Calculated properties

1. cubic Nb3Mo5 (Im-3m): r²SCAN magnetic moment per atom 0.0 μ_B/atom
2. orthorhombic Bi2GeO5 (Cmc21): r²SCAN magnetic moment per atom 0.0 μ_B/atom
3. orthorhombic Th2Co2Tl (Cmmm): r²SCAN magnetic moment per atom 0.0 μ_B/atom
4. HgCd2O3 (R-3m): r²SCAN magnetic moment per atom 0.0 μ_B/atom
5. tetragonal Cu2BeGeSe4 (I-4): r2SCAN+rVV10 magnetic moment per atom 0.0 μ_B/atom
6. β-Ga2O3 (C2/m): r²SCAN magnetic moment per atom 0.0 μ_B/atom
7. monoclinic Fe3CoB4 (Pm): r²SCAN magnetic moment per atom 0.0 μ_B/atom
8. Ta2Si (I4/mcm): r²SCAN magnetic moment per atom 0.0 μ_B/atom
9. Zr2Si (I4/mcm): r²SCAN magnetic moment per atom 0.0 μ_B/atom
10. tetragonal CaNi4P3 (P4/mmm): r²SCAN magnetic moment per atom 0.0 μ_B/atom
11. WAl (P4/nmm): r²SCAN magnetic moment per atom 0.0 μ_B/atom
12. hexagonal ScHf (P-6m2): r²SCAN (remark: the magnetic order is undecided) magnetic moment per atom 0.1 μ_B/atom
13. monoclinic Sc2OSe2 (C2/m): r²SCAN magnetic moment per atom 0.0 μ_B/atom
14. Y3Rh2Si3 (Cmcm): r²SCAN magnetic moment per atom 0.0 μ_B/atom
15. K2HfO3 (Pnma): r²SCAN magnetic moment per atom 0.0 μ_B/atom
16. tetragonal V4C (I41/amd): r²SCAN magnetic moment per atom 0.0 μ_B/atom